Computed values

Crystal, Symmetry, Case, Functional, Remark, Result
hexagonal Zr3FeAl3Si2, "P-62m, hexagonal", -, r2SCAN, -, mean density of states in a window of roughly ±0.4 eV centred on EF 0.591 states/eV per atom
orthorhombic GaTaO4, "Pnc2, orthorhombic", "neutral Ga vacancy, 24-atom simulation cell, with respect to the elemental phases", r²SCAN+D3(BJ)-ATM, -, E_form 9.98 eV
Zr2MoCu, -, "(110) thin film, thickness of about 7 Å, with substitution of the outermost Cu by Au", vdW-DF3-opt2, -, mean density of states in a window of roughly ±0.2 eV centred on EF 1.074 states/eV per atom
NbSi15N16O8, P1, -, HISS, doubtful, theoretical largest energy gap near the Fermi level 3.028 eV
Nb6WIr, Amm2, "neutral H interstitial, 32-atom cell", PBEsol, -, mean density of states in a window of roughly ±0.4 eV centred on EF 0.632 states/eV per atom
trigonal V2Mo7, "P-3m1, trigonal", "neutral antisite Mo on the vanadium sublattice, cell size N_atoms = 36", r²SCAN+rVV10+SOC, -, mean density of states in a window of roughly ±0.4 eV centred on EF 0.527 states/eV per atom
tetragonal TiCuGeSi, "P4/nmm, tetragonal", "(1 0 0)-oriented surface, 5.4 Å slab", LDA, -, mean density of states in a window of roughly ±0.2 eV centred on EF 0.647 states/eV per atom
orthorhombic InGa2P2Sb, "Imm2, orthorhombic", "(0 1 0)-oriented surface, 8.2 Å slab", r²SCAN+rVV10, -, conduction band minimum below the vacuum level 4.08 eV
Au6AgSn8, R-3, -, PBEsol, -, "elastic tensor component C33 86.97 GPa; elastic tensor component C44 6.69 GPa; isotropic Poisson ratio (VRH) 0.463; vL (polycrystal) 2.784 km s⁻¹; speed of sound (shear waves, polycrystal) 0.734 km s⁻¹; ΘD (elastic) 87.19 K"
trigonal BaTaRhO6, "P312, trigonal", "(11-20)-oriented surface, 5.3 Å slab", LDA, -, net spin moment 0.00 Bohr magnetons per atom
monoclinic BaAgInP2, "C2/m, monoclinic", -, r²SCAN+D4, -, formation energy from the elements -0.59 eV/atom
monoclinic Ca6MgGa, "C2/m, monoclinic", "substitutional Zn on the Ga site, 1-in-4 replacement", r2SCAN, -, substitution energy E_sub 0.71 eV
full-Heusler CrCo2Ga, -, -, LDA, -, mean density of states in a window of roughly ±0.4 eV centred on EF 1.086 states/eV per atom; DOS spin polarization near EF 72.93 %; maximum local spin moment 1.472 μ_B
hexagonal Zr3Au3Cu2, "P-62m, hexagonal", "(10-10)-oriented surface, 5.9 Å slab", HSE06, -, work function 3.82 eV
trigonal BaIrGeO6, "P312, trigonal", -, r2SCAN, not the ground state, average volume per atom 14.6 Å³/atom
monoclinic Ti5CrN6, "C2/m, monoclinic", "(0 1 0)-oriented surface, 4.4 Å slab", r2SCAN, not the ground state; doubtful, specific surface energy 3.13 J/m2